First-principles data

Calculations on Mg4Ag3Ga (space group P4/mmm) with r2SCAN yield a ΔEf of -0.19 eV per atom.